DFT results

At the DFT-r2SCAN level, SrCaAl2Si2O8F2 (No. 5) shows a static permittivity of 9.1.
At the DFT-r2SCAN level, K4HClBr2 (No. 10) ((001)-plane biaxial strain: +0.75%) shows a static permittivity of 6.4.
At the r2SCAN+D3(BJ)-ATM level, Na3WO3F3 (No. 146) shows a static permittivity of 5.8.
At the DFT-PBEsol level, SrMgO2 (No. 152) shows a static permittivity of 12.7.
According to DFT-PBEsol, KNa2AuSe2 (No. 58) has a static permittivity of 10.7.
According to DFT-r2SCAN, BaAu2HfSe3S (No. 1) has a static permittivity of 12.7.
According to SG4, cubic perovskite barium zirconate (+1.5% shear deformation between [110] and [001]) has a static permittivity of 71.4. Experimentally, unstrained BaZrO3 (cubic perovskite, Pm-3m) has a static permittivity of 43.
At the DFT (LDA) level, B2 potassium hydride ((001)-plane biaxial strain: +2.4%) shows a static permittivity of 10.7.